Crystal & Space group & Case & Method & Remark & Surface energy σ [J/m²] \\
\hline
ordered Mg$_{0.6}$Zn$_{0.4}$O & I4/mmm, #139 & (110) facet, t$_{film}$ = 8.6 Å & PBE+D3+U & doubtful: it includes the strain energy of another functional's geometry & 1.25 \\
VMnO$_4$ & Cmmm, #65 & (100) facet, t$_{film}$ = 9.4 Å & DFT (LDA) & doubtful: it includes the strain energy of another functional's geometry & 1.27 \\
Co$_2$ReWP$_2$ & Pmn2$_1$, #31 & (100) facet, t$_{film}$ = 5.7 Å & SevenNet-l3i5 (machine-learned potential) & - & 1.78 \\
PtTiSi & Pnma, #62 & (001) facet, t$_{film}$ = 3.7 Å & PET-OMat-S (machine-learned potential) & - & 1.96 \\
InAl2Sb3 & P3m1 & (11-20) surface, 9.0 Å film & AM05 & doubtful: it includes the strain energy of another functional's geometry & 0.49 \\
ordered Mg$_{0.2}$Hg$_{0.8}$S & I$\bar{4}$m2, #119 & (100) facet, t$_{film}$ = 6.2 Å & DFT-PBEsol & - & 0.34 \\
CsCNO & Pnma & (100) surface, 11.7 Å film & DFT-PBE & doubtful: it includes the strain energy of another functional's geometry & 0.12 \\
ordered W$_{0.5}$Mo$_{0.5}$ & Cmmm, #65 & (100) facet, t$_{film}$ = 6.3 Å & DFT-PBE & doubtful: it includes the strain energy of another functional's geometry & 3.81 \\
chalcopyrite SnZnAs$_2$ & - & (110) facet, t$_{film}$ = 6.2 Å & PET-OMAD-S+D3(BJ) (machine-learned potential) & - & 0.89 \\
ordered ZnSe$_{0.5}$Te$_{0.5}$ & R3m, #160 & (11$\bar{2}$0) facet, t$_{film}$ = 4.1 Å & PET-OMat-S+D3(BJ) (machine-learned potential) & - & 0.39 \\
CuInS2 & P63/mmc & (11-20) surface, 5.9 Å film & CHGNet 0.3.0+D3(BJ) (machine-learned potential) & - & 0.36 \\
γ-AlTi & P4/mmm, #123 & (110) facet, t$_{film}$ = 12.0 Å & SevenNet-l3i5 (machine-learned potential) & - & 1.52 \\
Ag$_2$Pt$_3$ & C2/m, #12 & (001) facet, t$_{film}$ = 13.5 Å & DFT-PBEsol & - & 1.50 \\
wurtzite AlP & - & (11$\bar{2}$0) facet, t$_{film}$ = 11.7 Å & DFT (LDA) & doubtful: it includes the strain energy of another functional's geometry & 1.01 \\
ordered PtGe$_{0.5}$Si$_{0.5}$ & Pmc2$_1$, #26 & (010) facet, t$_{film}$ = 18.0 Å & DFT (LDA) & doubtful: it includes the strain energy of another functional's geometry & 2.07 \\
GaAlN2 & P3m1 & (11-20) surface, 7.9 Å film & PET-OMat-S (machine-learned potential) & - & 1.96 \\